Calculated properties

compound  system  theory  remark  mean adsorption energy per F atom (F taken from gaseous HF minus ½ H2, negative if exothermic) [eV]
layer of atomic F on the Ir(111) surface  F coverage of 5.2 atoms/nm²  r2SCAN+rVV10 on rescaled rev-vdW-DF2 geometries  the same calculation in rev-vdW-DF2 missed its lab check on pure metals; metastable, as a structure with another adatom moved lies lower  0.20
layer of atomic F on the W(110) surface  F coverage of 5.3 atoms/nm²  BEEF-vdW on rescaled rev-vdW-DF2 geometries  the same calculation in rev-vdW-DF2 missed its lab check on pure metals  -1.23
a layer of atomic F on the Rh(111) surface  10.6 F atoms/nm²  rev-vdW-DF2  this method missed its lab check on pure metals  0.27
layer of atomic F on the Si-terminated C54-TiSi2(111) surface  axes a < b < c, 4.4 F atoms/nm²  rev-vdW-DF2  this method missed its lab check on pure metals; the clean surface is partly reconstructed; metastable, as a structure with another adatom moved lies lower  -1.10
layer of atomic F on the Ru(0001) surface  F coverage of 10.5 atoms/nm²  BEEF-vdW on rescaled rev-vdW-DF2 geometries  the same calculation in rev-vdW-DF2 missed its lab check on pure metals  -0.21
a layer of atomic F on the Al/Sc-terminated Al3Sc(111) surface  10.3 F atoms/nm²  RPBE on rescaled rev-vdW-DF2 geometries  the same calculation in rev-vdW-DF2 missed its lab check on pure metals; metastable, as a structure with a displaced host atom lies lower  -1.45
a layer of atomic F on the stepped Mo(321) surface  5.4 F atoms/nm²  BEEF-vdW on rescaled rev-vdW-DF2 geometries  the same calculation in rev-vdW-DF2 missed its lab check on pure metals  -1.86